Calculated properties

crystal; symmetry; method; E_f [eV/atom]
LaMgIn4O8; R3m; r2SCAN; -2.20